4H-SiC [P63mc], F on C's site, 4H polytype, hexagonal (h) C site, charge -1, F relaxed off the site by HSE06 (remark: from a small supercell, whose images affect the defect strongly) → distance r(F–Si) to the nearest Si (counting atoms neighbouring F or its initial position) 1.64 Å, stretching constant k(F–Si) for the nearest Si among atoms neighboring F or its starting site 17.9 eV/Å², 2nd shortest F–Si distance, counting neighbors of F and of its unrelaxed position 2.33 Å, k_stretch(F–Si) for the 2nd nearest Si neighbouring F or its starting site -0.9 eV/Å², fluorine–silicon separation (3rd closest Si atom neighbouring F or its initial position) 2.41 Å, F–Si bond-stretching force constant (3rd closest Si atom among the neighbours of F and of its original site) 0.6 eV/Å²
zinc-blende GeSi [F4̄3m, No. 216], fluorine interstitial (Fᵢ), ordered structure, -1 charge state by PBEsol → shortest F–Si interatomic distance 1.92 Å, bond-stretching force constant k between F and its nearest Si neighbor 0.8 eV/Å², F–Si distance (2nd to 4th nearest Si atoms) 2.49 Å, F–Si stretching force constant for the 2nd to 4th nearest Si atoms -0.4 eV/Å², separation between the fluorine atom and each of its 3 nearest germanium atoms 2.75 Å, spring constant along the F–Ge axis for each of the 3 nearest Ge atoms 1.7 eV/Å²